PrPtBi(110) surface (F-43m) | r2SCAN+rVV10 | surface formation energy: 1.22 J/m^2
Fe<sub>5</sub>Co<sub>4</sub>Ge(310) surface (C2/m) | r²SCAN | surface formation energy: 2.46 J/m^2
WBe<sub>3</sub> (R-3m) | r²SCAN | net spin moment: 0.00 μB/atom
Pd20Te7 (R-3), (0001) surface | r2SCAN+rVV10 | work function Φ: 4.70 eV
NaSc3Se4 (P6_3/mmc) | r2SCAN+rVV10 | theoretical density: 4.58 g cm⁻³ | formation energy with respect to competing phases: 25 meV per atom | energy of cohesion: 4.90 eV/atom | Fermi-level density of states: 0.45 per eV per atom
AgCdGaTe<sub>3</sub> (Cm), neutral silver-site vacancy (VAg) | r2SCAN+rVV10 | ΔM<sub>tot</sub> per vacancy: 0.00 μ_B
Zr<sub>4</sub>AsTe<sub>5</sub>(001) surface (C2/m) | r2SCAN+rVV10 | work function Φ: 5.03 eV
CaV<sub>3</sub>O<sub>5</sub> (Cmcm) | HSE | calculated VBM–CBM gap: 0.75 eV